Within r2SCAN ΔSCF on r2SCAN+rVV10 geometries, an F atom (in F2S; bonded to S; one of 2 alike) of reacted SF4 (split into F2OS (with O from the slab, with no bond to the surface), HF (with H from the slab, with no bond to the surface) and F (on Al)) on OH-terminated amorphous Al₂O₃ (7.2 OH nm⁻²) (areal coverage of 0.90 per square nanometer) (remark: not checked against measurements; one small patch, and a learned potential made the glass; the surface is metastable, as it has a lower form; other products may be lower) is found to have a F 1s core-level shift vs. the mean of the 4 F atoms bonded to S in gas-phase SF₄ of -1.82 eV, a ΔBE_i(F 1s) vs. gas-phase SF₄ (F bonded to S), mean over 4 such atoms of -0.60 eV and a final-state relaxation contribution to the F 1s core-level binding-energy shift vs. gaseous SF₄ (F bonded to S, mean over 4 such atoms) of -1.22 eV. Dissolved Ga in ditungsten carbide (W₂C) [P3̄1m] (chemical potentials bounded by the elemental phases or spontaneous vacancy formation, competing compounds not considered) was studied in PBEsol on r2SCAN geometries (remark: the same calculation in r2SCAN missed its lab check), where its equilibrium E_a for W-vacancy-assisted diffusion from the ground-state site, W-rich equals 4.32 eV and its equilibrium activation energy for diffusion by the W vacancy mechanism, relative to its most stable site (C-rich limit) equals 4.22 eV. The C_S-Cl_S associate in molybdenite (molybdenum disulfide) [P6₃/mmc] (polytype 2H, measured unit-cell dimensions, charge q = +1) was studied in r2SCAN meta-GGA, where its q_Bader(Mo) averaged over 3 atoms 1.8 Å from the defect center equals 1.33 e, its q_Bader(S) averaged over 5 atoms 3.4 Å from the defect center equals -0.63 e and its q_Bader(S) averaged over 6 atoms 3.7 Å from the defect center equals -0.61 e. The point defect Ge_P in cubic gallium phosphide (charge 0, spin 1/2, about C1 symmetry, nucleus: P with 4 Ga at 2.35 to 2.37 Å, 3.83 Å from the atom with the most spin) was studied in PBEsol on HSE06 geometries (remark: sensitive to the k-mesh), where its site spin magnetisation (Voronoi-cell integration) equals 0.025 electrons. Within r2SCAN meta-GGA, MgZnO2 (Pmc21) with Sn on 12.5% of the Mg sites (2.6×10²¹ cm⁻³) (ordered alloy, periodic array of neutral dopants, at the undoped r2SCAN lattice, no spin-orbit coupling) (remark: not checked against measurements; the host is distorted throughout the cell) is found to have a centroid of the Sn p resonance in the conduction band relative to E_VBM of 5.12 eV, a bottom of the Sn p level in the conduction band (above the valence band edge) of 4.75 eV, a Sn p level top in the CB, measured from the VBM of 5.77 eV, an occupation of the Sn p-like state in the conduction band of 0.0 % and a share on Sn of the Sn p level in the conduction band of 30 %. interstitial O near the interface of SiO2 on Si3N4 (3.0 Å into the amorphous SiO2 from interface 1, bonded to 2 Si at charge 0, bonded to 2 Si at charge -2) was studied in HISS (remark: one site in one model; shallow levels aren't counted; the defect moves or rebonds away from this site; its depth differs with its charge), where its lowest-formation-energy charge state with the Fermi level at the valence band edge of amorphous Si₃N₄ equals 0.00 e and its q at E_F = E_CBM of amorphous Si₃N₄ equals -2 e. The Mg_Hf-Ta_Hf associate in hafnium oxide (HfO₂) [Pca2₁] (charge 0, spin 1/2, about C1 symmetry, nucleus: O with 1 Mg at 2.10 Å and 2 Hf at 2.24 Å, with the most spin) was studied in r2SCAN on HSE06 geometries (remark: this charge is never the stable one; the electron may be partly the host's own; in a test radical the isotropic part was over 25% off the all-electron value), where its isotropic hyperfine interaction with the oxygen-17 nucleus equals -93.8 MHz and its axial component of the ¹⁷O hyperfine tensor, (A∥ − A_iso)/2 equals -116 MHz. Within HSE06 hybrid DFT, the point defect Pd_Zn in ordered Mg₀.₁₂₅Zn₀.₈₇₅Se [F4̄3m] (ordered alloy, 4b site with 4 Se nearest neighbors at an average distance of 2.47 Å, chemical potentials set to those of the pure elements) (remark: a hybrid suits this metal reservoir poorly; not checked against measurements) is found to have an energy of defect formation with the Fermi level at the gap centre of 2.35 eV, an equilibrium charge state for a mid-gap Fermi level of 0.00 e, a ΔE_f(q = +1) with the Fermi energy at the VBM of 1.97 eV, a ΔE_f(q = 0) with the Fermi energy at the VBM of 2.35 eV and a ΔE_f(q = -1) with the Fermi energy at the VBM of 3.66 eV.